First-principles data

Crystal  System  Functional  Remark  Electron effective mass from the plasma frequency [m_0]  Unscreened free-carrier plasma energy [eV]
ZnO (space group P63mc) doped with 2.6×10²¹ cm⁻³ Br (6.25% of the O sublattice)  periodic dopants in charge state q = 0, undoped lattice parameters from r2SCAN, w/o SOC  LAK on r2SCAN geometries  the same calculation in HSE06 missed its lab check  0.586  2.49
tellurium-doped 3C-SiC (F-43m) with [Te_C] = 7.6×10²⁰ cm⁻³ (1.56% of that sublattice)  periodic dopants in charge state q = 0, undoped lattice parameters from r2SCAN, w/o SOC  LAK on r2SCAN geometries  the same calculation in HSE06 missed its lab check; the mass is rough, as the band is strongly mixed  0.377  2.35
3C-SiC (F-43m) with P on 6.25% of the C sites (3.0×10²¹ cm⁻³)  periodic array of neutral dopants, at the undoped r2SCAN lattice, no spin-orbit coupling  LAK on r2SCAN geometries  the same calculation in HSE06 missed its lab check  0.411  3.19
Mo-doped ZnO (P63mc, 2.08% of Zn sites substituted, 8.8×10²⁰ cm⁻³)  periodic dopants in charge state q = 0, undoped lattice parameters from r2SCAN, w/o SOC  LAK on r2SCAN geometries  the same calculation in HSE06 missed its lab check  0.542  2.12
Ge-doped ZnO (P63mc, 2.08% of Zn sites substituted, 8.8×10²⁰ cm⁻³)  periodic dopants in charge state q = 0, undoped lattice parameters from r2SCAN, w/o SOC  TASK on r2SCAN geometries  the same calculation in HSE06 missed its lab check  0.507  2.19
ZnO (space group P63mc) doped with 1.2×10²¹ cm⁻³ Nb (2.78% of the Zn sublattice)  periodic array of neutral dopants, at the undoped r2SCAN lattice, site symmetry m, no spin-orbit coupling  TASK on r2SCAN geometries  the same calculation in HSE06 missed its lab check; another form is close in energy, and other methods may prefer it; the mass is rough, as the band is strongly mixed  0.492  1.82
InAs (F-43m) with Si on 3.7% of the In sites (6.6×10²⁰ cm⁻³)  periodic array of neutral dopants, at the undoped r2SCAN+rVV10 lattice, no spin-orbit coupling  LAK on r2SCAN geometries  the same calculation in HSE06 missed its lab check; the band is ill-defined at some k-points; the sampled k-points may miss some valleys  0.282  1.79
β-Ga2O3 (C2/m) with H on 1.67% of the O sites (9.5×10²⁰ cm⁻³)  periodic array of neutral dopants, site beside 3 Ga (1 of them tetrahedral), at the undoped r2SCAN lattice, site symmetry m, no spin-orbit coupling  HSE06 on r2SCAN geometries  this method missed its lab check; another form is close in energy, and other methods may prefer it  0.491  1.64